DFT results

| Formula | Case | Method | Remark | Initial-state O 1s binding-energy shift (relative to its element's mean in the defect-free film) [eV] | Initial-state O 1s binding-energy shift (relative to the same atom without the defect) [eV] |
|---|---|---|---|---|---|
| amorphous InGaZnO4 | O atom (bonded to 2 Ga and 1 Zn; 2.82 Å from the defect) (the lower in shift of 2 such) at an O vacancy holding one H (charge -1; as H on metal; the missing O was bonded to 2 Ga and 1 Zn; nearest metals Ga at 1.6 Å, Zn at 1.6 Å, Ga at 1.9 Å, Zn at 3.6 Å and Ga at 3.8 Å) | r2SCAN | not checked against measurements; a learned potential made the glass; metals trap two of the electrons, and in HSE06 such forms are almost never as stable as charge +1; includes a lasting rearrangement of the glass; without the cell's charged background, about 0.2 eV higher per unit of positive charge; with the core hole its sign may differ | -0.19 | -0.23 |